Calculated properties

With transition-state theory on RPBE//r2SCAN+rVV10, we obtain for the etch step F2(g) → F (on a further Si) + F (on its neighbour Ge and a further Si), with the surface's Ge-Si parted (the first reaction of F2 near the Ge-Ge back bond of (*Ge)GeF3; once the site has reacted with 2 F2) on Si0.5Ge0.5(100)-(2×1), with one F on each dimer atom (1.22 nm² cell) (remark: r2SCAN+rVV10 missed its lab check on barriers; another bond may react more easily; one random arrangement of the alloy; the saddle may be that of another motion) a common logarithm of the reaction frequency per free site in s⁻¹ at 25 °C, gas supplied at 1 Torr of -2.3, a common logarithm of the reaction frequency per free site in s⁻¹ at 250 °C, gas supplied at 1 Torr of 0.1 and a common logarithm of the reaction frequency per free site in s⁻¹ at 600 °C, gas supplied at 1 Torr of 1.5. Calculations on ZnEt2 adsorbed on Ir(111), with a quarter layer of O in fcc hollows (2×2) (coverage 0.98 per nm², reacted: split into ZnC2H5 (on Ir) and C2H5 (on Ir), 1 Zn-C bond opened) with vdW-DF2 yield a min. d(C–Ir), adsorbate C to surface Ir of 2.20 Å. Calculations on Sb at the Zn position in ZnInGaO₄ [R3m] with r2SCAN with HSE06 band edges (remark: an unsure finite-size correction; a charge may not be stable; the host's gap may be too narrow) yield an ε(+3/+2) − Ev of 2.21 eV and an Ec − ε(+3/+2) of 0.82 eV. With RPBE//rev-vdW-DF2, we obtain for the reaction SiCl2N(CH3)2* → N(CH3)2* + SiCl2* on Si-terminated NbSi2(10-12) an activation barrier relative to the adsorbed reactant of 0.49 eV. With r2SCAN, we obtain for H at the O position in C-type Dy₂O₃ (remark: this charge state isn't settled; may be far off, from a poor partition) a hydrogen Bader net charge at a total defect charge of +1 of -0.70 e and a hydrogen Bader net charge at a total defect charge of -1 of -0.68 e. Calculations on L12 Al₃Zr [Pm-3m] (r²SCAN geometry) with LAK yield an average carrier speed at the Fermi level of 9.36 ×10⁵ m/s. Calculations on the reaction Si-Si + NH3 → Si-NH2 + H-Si of one molecule with one Si-Si bond in amorphous SiO_x network with stoichiometry x = 1.5 (represented by Si₄₄O₆₆) (representative site, bond length 2.29 Å, first shell of attacked Si: 2 O + 2 Si, first shell of leaving Si: 1 O + 3 Si at 101°, 104°, 110° to the bond) with rev-vdW-DF2 on r2SCAN+rVV10 geometries (remark: barely checked against measurements; the glass is a bond-switching model; other bonds change too; probably about 0.2 eV too low, to judge by coupled cluster on molecules) yield an ETS (vs. free gas + empty glass) of 2.57 eV and a ΔE‡ relative to the molecule's lowest minimum beside the bond of 3.14 eV. Calculations on the gas-phase reaction Mg(NHtBu)2 → Mg(NHtBu) + NHtBu with a collision-limit estimate on ωB97M-V//PBE0-D3(BJ) (remark: not checked against measurements) yield an upper bound on log10(k∞/s⁻¹) at 200 °C of -17.1, an upper bound on log10(k∞/s⁻¹) at 300 °C of -10.7 and an upper bound on log10(k∞/s⁻¹) at 400 °C of -6.1. Calculations on Mnᵢ migration in ferroelectric orthorhombic HfO₂ (path: the lowest for long-range travel along one line, charge +3) with HSE06 (remark: depends on the cell's size; the supercell may bias an open shell's anisotropy; not checked against measurements) yield a lowest eigenvalue of the saddle-point elastic dipole tensor relative to the orientation-averaged ground state (positive for lattice expansion) of -12.8 eV, a ΔP2 (ΔP1 ≤ ΔP2 ≤ ΔP3), principal values of the saddle-point elastic dipole minus the orientation-averaged ground-state dipole, positive = expansive of 2.4 eV and a largest principal value of the saddle-point elastic dipole tensor relative to the orientationally averaged ground-state dipole tensor (positive for lattice expansion) of 31.4 eV. With r2SCAN, we obtain for wurtzite Al₀.₇₅Sc₀.₂₅N with 4.17% Lu on the cation sublattice (fully relaxed, one Al₃₄Sc₁₂Lu₂N₄₈ SQS, lowest unconstrained polarization switching pathway found for 48 f.u.) (remark: not checked against measurements) an energy barrier for polarization reversal of 69.0 meV per formula unit. Calculations on N2 adsorbed on bare β-Ga2O3(010) (coverage 0.73 per nm², intact) with r2SCAN+rVV10 (remark: the surface is metastable, as it has a lower form) yield a min. d(N–Ga), adsorbate N to surface Ga of 2.29 Å and a largest change in d(N–N) from the free to the adsorbed molecule of -0.001 Å. Calculations on anion dissociation (PHCl₂⁻ → PCl₂⁻ + H, gas phase) with ωB97M-V//ωB97X-D3(BJ) (remark: not checked against measurements) yield a reaction energy for dissociation at 0 K of 2.69 eV.